Calculated properties

When interstitial Ru in rutile MgF2 (P42/mnm) is calculated with HSE06, the nearest-neighbour distance d_NN of Ru (neighbour: F), charge -2 is 2.29 Å.